First-principles data

We ran mBEEF on TiMnRhSn in F-43m and found that its formation energy is -0.5 eV/atom.
When Cd4HgS4Te in Imm2 is calculated with PET-OMat-S (machine-learned potential), the formation energy is -0.5 eV/atom.
We ran rVV10 on VSi2I6 in C2/m and found that its formation energy is -0.6 eV/atom.
We ran r²SCAN on BaPd2Sb in R-3m and found that its formation energy is -0.8 eV/atom.
We ran HSE on TaNi2B4 in Immm and found that its formation energy is -0.5 eV/atom.
When B2NP in Pmn21 is calculated with OFR2, the formation energy is -0.4 eV/atom.
We ran r²SCAN on BaBiSe3 in Imma and found that its formation energy is -1.0 eV/atom.
When AuCu2Zn in P4/mmm is calculated with HSE, the formation energy is -0.2 eV/atom.
We ran BLYP on Hg3CdSe2Te2 in R3m (remark: doubtful: it includes the strain energy of another functional's geometry) and found that its formation energy is -0.1 eV/atom.
When Cd2SiSeS3 in P1 is calculated with GGA-PBEsol, the formation energy is -0.6 eV/atom.
We ran BEEF-vdW on Ti5Pt3 in Cmmm and found that its formation energy is -0.7 eV/atom.
When SrAg3Ga2 in P6/mmm is calculated with GGA-PBEsol, the formation energy is -0.3 eV/atom.
We ran RPA@r2SCAN on CaLaPdGa in F-43m and found that its formation energy is -0.6 eV/atom.
When β-TiIr in Pm-3m is calculated with MS-B86bl (remark: doubtful: it includes the strain energy of another functional's geometry), the formation energy is -0.8 eV/atom.
We ran PET-OMat-S (machine-learned potential) on Sn2Ge3Se2Te2S in Cm and found that its formation energy is -0.2 eV/atom.
When RbScS2 in P63/mmc is calculated with PET-OMAD-S+D3(BJ) (machine-learned potential), the formation energy is -1.9 eV/atom.
We ran r²SCAN on LaCu2Zn2B in P4/mmm and found that its formation energy is -0.1 eV/atom.
When HfNbF6 in Fm-3m is calculated with GGA-PBEsol (remark: doubtful: a missing or small moment may come from starting with too little spin, or none), the formation energy is -2.9 eV/atom.
We ran LAK on MgTaPd6 in P4/mmm and found that its formation energy is -0.4 eV/atom.
We ran r²SCAN on Ga4SnAs2Se in I-42m and found that its formation energy is -0.3 eV/atom.
When La2YMg in Pmmm is calculated with HSE (remark: doubtful: it includes the strain energy of another functional's geometry), the formation energy is 0.0 eV/atom.
When LiLa2AuO2Se2 in P-4m2 is calculated with LDA, the formation energy is -2.4 eV/atom.
When MgLuScIn in F-43m is calculated with HSE, the formation energy is -0.3 eV/atom.
We ran GGA-PBEsol on monoclinic Ba2BiTaO6 and found that its formation energy is -2.6 eV/atom.
We ran r²SCAN on Pb3HgSn2S6 in C2/m (remark: doubtful: it includes the strain energy of another functional's geometry) and found that its formation energy is -0.5 eV/atom.
We ran r2SCAN+D3(BJ) on CuSnO3 (copper metastannate) in Pmma and found that its formation energy is -1.2 eV/atom.
When ZnGa7 in Fm-3m is calculated with GGA-PBEsol, the formation energy is 0.0 eV/atom.
When LiZn2GaPb in I-4m2 is calculated with PET-MAD-S 1.6 (machine-learned potential), the formation energy is 0.0 eV/atom.
We ran LDA on In2HfN2 in R-3m (remark: doubtful: it includes the strain energy of another functional's geometry) and found that its formation energy is -0.8 eV/atom.
We ran r2SCAN+D3(BJ)-ATM on VSi3C4 in Cm and found that its formation energy is -0.1 eV/atom.
When Sc2Ga3N5 in Imm2 is calculated with r2SCAN+SOC, the formation energy is -1.1 eV/atom.
When BaV2F6 in P-31m is calculated with r2SCAN+D3(BJ)-ATM (remark: not the ground state), the formation energy is -3.4 eV/atom.